ZrRhSn [P-62c, #190] (r2SCAN structure) was studied in PBEsol + Boltzmann transport with a constant mean free path (remark: the same calculation in r2SCAN missed its lab check; so anisotropic that a polycrystal's value can lie far from the mean), where its ordinary low-field Hall coefficient R_H for B ∥ a at 295 K (negative for electrons) equals -9.17 ×10⁻¹⁰ m³/C, its ordinary weak-field Hall coefficient at 295 K with the field along the c axis (negative for electron-like carriers) equals -16.7 ×10⁻¹⁰ m³/C and its low-field ordinary Hall constant at 295 K, averaged over field directions (positive if hole-like) equals -11.7 ×10⁻¹⁰ m³/C.
The S-N pair (SGe–NGe) in diamond-cubic Ge [Fd-3m, #227] (at the measured lattice, charge +1, atom: S with 3 Ge at 2.40 Å, part of the defect) was studied in DFT-r2SCAN, where its QTAIM atomic charge of S in the ground state equals -0.74 e.
Within r2SCAN ΔSCF on r2SCAN+rVV10 geometries, a C atom (in C2H5Zn; bonded to 3 H and C) of reacted ZnEt2 (split into C2H5Zn (on O) and C2H5 (on Al)) on bare α-Al2O3(0001) (coverage 0.73 per nm²) (remark: not checked against measurements; other products may be lower) is found to have a core-level C 1s binding-energy shift (relative to C bonded to 3 H and C in gaseous ZnEt2) of 0.20 eV, an initial-state part of the C 1s shift (relative to C bonded to 3 H and C in gaseous ZnEt2) of 1.35 eV and a final-state (screening) part of the C 1s shift (relative to C bonded to 3 H and C in gaseous ZnEt2) of -1.15 eV.
An H atom (neighbours Ga at 1.62 Å (which has 3 O), In at 1.95 Å (5 O); nearest O at 2.51 and 2.65 Å; H at 2.10 Å) at an O vacancy holding two H (charge 0; as two H on metals; the missing O was bonded to 2 In and 2 Ga; nearest metals Ga at 2.1 Å, In at 2.1 Å, Ga at 2.2 Å, In at 2.5 Å and Ga at 3.3 Å) in In-Ga-O in the amorphous phase (In:Ga at. ratio 3:1) was studied in HSE06 on r2SCAN geometries (remark: such values missed their lab check, which had only other elements; a learned potential made the glass), where its ²H quadrupole coupling constant C_Q equals 0.096 MHz and its asymmetry parameter η of the electric field gradient tensor equals 0.02.